At the PBEsol + Boltzmann transport with a constant relaxation time level, pyrite-type nickel diarsenide (r2SCAN-relaxed structure) (remark: the same calculation in r2SCAN missed its lab check on Hall coefficients for a constant mean free path) shows an ordinary RH (295 K, B → 0) of 8.13 ×10⁻¹⁰ m³/C.

At the scalar-relativistic ωB97M-V level, a free pair of neutral cobalt and iridium atoms (lowest state identified, atoms colliding head-on, vs. initial relative kinetic energy) (remark: not checked against measurements; lacks spin-orbit coupling, which matters here) shows a r_min at 1 eV of 1.754 Å, a r_min at 3 eV of 1.668 Å, a r_min at 10 eV of 1.498 Å, a r_min at 30 eV of 1.298 Å and a r_min at 100 eV of 1.066 Å.

At the r2SCAN on r2SCAN+rVV10 geometries level, a C atom (in C4H10Ga; bonded to 3 H and C; one of 2 alike) of reacted GaEt3 (split into C4H10Ga (on Co and Si) and C2H5 (on Si)) on adsorbate-free (111) surface of CoSi2 with Si/Co/Si as its top three atomic layers (surface concentration Γ = 0.91 nm⁻²) (remark: other products may be lower) shows a ground-state QTAIM charge of C of 0.03 e, a C Bader charge (core-hole state, incl. hole charge) of -1.07 e and a core-hole-induced increase in the adsorbate's Bader electron count (overestimates CT) of 0.47.

At the r2SCAN+rVV10 level, one Ar atom on free-standing monolayer h-BN with a ten-atom hole (two fused rings) whose 8 rim atoms each carry one H (the relaxed defect's two sides differ, and one is called the upper, in its physisorption well on the upper side) shows a height above the sheet's mid-plane of 2.17 Å, a distance to the centre of the defect measured parallel to the sheet of 0.45 Å, a net atomic charge of Ar from Bader analysis of -0.01 e, a distance d(Ar–H) from the guest Ar to the sheet's closest H of 3.06 Å, a distance d(Ar–N) from the guest Ar to the sheet's closest N of 3.63 Å and a maximum atomic displacement in the sheet of 0.19 Å.